DFT (r2SCAN) gives O4 P1 W1 in Amm2 an E_form of -1.90 eV/atom.
N12 predicts that Ba2 Pb1 Si1 Zn2 in P-6m2 (applied [1-100]–[11-20] shear of +1.5%) has a density of states within about 0.2 eV of the Fermi energy of 0.415 states/eV per atom, a strain energy per atom of 0.495 meV/atom and a shear component of the stress tensor of 0.365 GPa.
AM05 predicts that Zr3In2Ga in P4/mmm has a theoretical bandgap energy of 0.00 eV.
MACE-MPA-0 (machine-learned potential) predicts that As1 B1 Si2 in I-42d (+1.5% isotropic strain within the (001) plane) has a strain energy per atom of 2.390 meV/atom and a direction-averaged in-plane stress σip (positive for tension) of 1.544 GPa.
PBEsol+D3(BJ)+U gives Be2 Hg2 Se3 Te1 in R3m a volume per atom of 23.0 Å3/atom.
DFT (r2SCAN) predicts that Ge5 Sn1 in Imm2 has an a-axis lattice constant of 4.117 angstrom, a b of 12.36 angstrom, a c-axis length of 5.835 angstrom, a crystal density of 5.392 g/cm3, an average nearest-neighbor distance of 2.486 angstrom and a distance from germanium to the closest atom in its first coordination shell of 2.461 angstrom.
HISS gives Ag1 C1 Y2 in R-3m a theoretical bandgap energy of 0.00 eV.
DFT (r2SCAN) predicts that S8 Sn2 Ta1 Zr1 in C2/m has a theoretical bandgap energy of 0.00 eV.